Calculated properties

amorphous multicomponent oxide with In, Ga and Zn cations in a mole ratio of 4:1:1, In atom (bonded to 5 O at 2.08 to 2.27 Å), defect-free, melt-quenched sample 2 by DFT-r2SCAN (remark: such values missed their lab check, which had only other elements; a learned potential made the glass) -> QCC C_Q for In-115 -93 MHz, asymmetry parameter η of the electric field gradient tensor 0.67
amorphous InGaZnO4 cooled from the melt at 270 K/ps, In atom (bonded to 6 O; 3.90 Å from the defect) at interstitial H (charge +1; as a hydroxyl; nearest metals Ga at 2.3 Å, Ga at 2.5 Å, In at 3.2 Å, Ga at 3.4 Å and In at 3.5 Å) by HSE06 on r²SCAN geometries (remark: such values missed their lab check, which had only other elements; a learned potential made the glass; includes a lasting rearrangement of the glass) -> QCC C_Q for In-115 144 MHz
amorphous In-Zn-O with In:Zn = 1:3, In atom (bonded to 5 O; to 6 O without the defect; 2.66 Å from the defect) at an O vacancy (charge +2; the missing O was bonded to 2 In and 2 Zn; nearest metals In at 2.2 Å, Zn at 2.5 Å, Zn at 2.5 Å, In at 2.7 Å and In at 3.2 Å) by LAK on r²SCAN geometries (remark: such values missed their lab check, which had only other elements; a learned potential made the glass) -> QCC C_Q for In-115 -225 MHz
amorphous In-Ga-O with In:Ga = 3:1, In atom (bonded to 6 O; to 5 O without the defect; 2.66 Å from the defect) at interstitial H (charge +1; as a hydroxyl; nearest metals In at 2.5 Å, In at 2.7 Å, In at 2.7 Å, In at 2.9 Å and In at 3.2 Å) by DFT-r2SCAN (remark: such values missed their lab check, which had only other elements; a learned potential made the glass) -> QCC C_Q for In-115 187 MHz, asymmetry parameter η of the electric field gradient tensor 0.11
amorphous multicomponent oxide with In, Ga and Zn cations in a mole ratio of 3:1:2, In atom (bonded to 5 O at 2.02 to 2.25 Å), defect-free, melt-quenched sample 4 by r²SCAN with semicore states (remark: such values missed their lab check, which had only other elements; a learned potential made the glass) -> QCC C_Q for In-115 -215 MHz
amorphous multicomponent oxide with In, Ga and Zn cations in a mole ratio of 5:1:6, In atom (bonded to 6 O at 2.13 to 2.24 Å), defect-free, melt-quenched sample 2 by LAK on r²SCAN geometries (remark: such values missed their lab check, which had only other elements; a learned potential made the glass) -> QCC C_Q for In-115 80 MHz
amorphous In-Ga-Zn oxide (In:Ga:Zn = 2:2:1), In atom (bonded to 5 O; 3.66 Å from the defect) at interstitial H (charge +1; as a hydroxyl; nearest metals Zn at 2.3 Å, Zn at 2.5 Å, In at 2.7 Å, Ga at 2.9 Å and Ga at 3.0 Å) by HSE06 on r²SCAN geometries (remark: such values missed their lab check, which had only other elements; a learned potential made the glass; includes a lasting rearrangement of the glass) -> QCC C_Q for In-115 347 MHz
amorphous multicomponent oxide with In, Ga and Zn cations in a mole ratio of 10:1:1, In atom (bonded to 5 O at 2.08 to 2.27 Å), defect-free, melt-quenched sample 2 by LAK on r²SCAN geometries (remark: such values missed their lab check, which had only other elements; a learned potential made the glass) -> QCC C_Q for In-115 111 MHz
amorphous In-Ga-O with In:Ga = 1:1, In atom (with a share of the trapped electrons; neighbours O at 2.07, 2.17, 2.26 and 2.37 Å; nearest metal Ga at 2.65 Å; 1.45 Å from the defect) at an O vacancy (charge 0; the missing O was bonded to 1 In and 3 Ga; nearest metals In at 1.5 Å, Ga at 1.6 Å, Ga at 2.7 Å, Ga at 2.7 Å and Ga at 3.1 Å) by DFT-r2SCAN (remark: such values missed their lab check, which had only other elements; a learned potential made the glass; includes a lasting rearrangement of the glass) -> QCC C_Q for In-115 -406 MHz, asymmetry parameter η of the electric field gradient tensor 0.74
amorphous In-Ga-Zn oxide (In:Ga:Zn = 2:1:2), In atom (with a share of the trapped electrons; neighbours O at 2.16, 2.18, 2.32 and 2.36 Å; nearest metal In at 2.90 Å; 5.51 Å from the defect) at interstitial H (charge -1; as a hydroxyl; nearest metals In at 2.6 Å, In at 2.6 Å, Zn at 2.7 Å, Zn at 2.8 Å and Zn at 3.0 Å) by DFT-r2SCAN (remark: such values missed their lab check, which had only other elements; a learned potential made the glass; it may ionize in a larger cell; metals trap two of the electrons, and in HSE06 such forms are almost never as stable as charge +1; includes a lasting rearrangement of the glass) -> QCC C_Q for In-115 161 MHz, asymmetry parameter η of the electric field gradient tensor 0.85
amorphous multicomponent oxide with In, Ga and Zn cations in a mole ratio of 2:1:1, In atom (bonded to 5 O at 2.02 to 2.15 Å), defect-free, melt-quenched sample 7 by HSE06 on r²SCAN geometries (remark: such values missed their lab check, which had only other elements; a learned potential made the glass) -> QCC C_Q for In-115 -54 MHz
amorphous multicomponent oxide with In, Ga and Zn cations in a mole ratio of 1:1:2, In atom (bonded to 6 O at 2.11 to 2.36 Å), defect-free, melt-quenched sample 1 by r²SCAN with semicore states (remark: such values missed their lab check, which had only other elements; a learned potential made the glass) -> QCC C_Q for In-115 -204 MHz